First-principles data

r2SCAN+rVV10 predicts that the (010) surface of MgCdZnTe3 (space group Imm2) (6.7 Å film) has a surface formation energy of 0.44 J/m^2.